Computed values

Hg1 Mg4 Se1 Te4 (space group Imm2) was studied in optPBE-vdW, where its volume equals 33.6 Å³/atom.
NbRuIrCo (space group Pmmm) was studied in MACE-MPA-0 (machine-learned potential), where its volume equals 14.1 Å³/atom.
Within r2SCAN, Li1 Nb1 O6 Se1 (space group R3) is found to have a volume of 10.4 Å³/atom.
Within MS0, Cd2ScGe (space group P4/mmm) is found to have a volume of 19.8 Å³/atom.